crystal & space group & system & functional & remark & initial-state Sn 3d core-level binding-energy shift relative to the perfect crystal, averaged over 2 atoms 3.2 Å from the defect center [eV] & initial-state Sn 3d core-level binding-energy shift relative to the perfect crystal, averaged over 3 atoms 3.7 Å from the defect center [eV] \\
\hline
rutile tin dioxide & #136 & tin-site scandium, charge -1 & r2SCAN & such values missed their lab check, which had only other elements & -0.49 & -0.37 \\